DFT results

threefold N in HfO2, 6 nm on 1.28 nm of SiO2; HSE06 trap levels in a Markov noise model with charge-sheet steps; log₁₀ of the random telegraph signal (RTS) noise in µV 2.59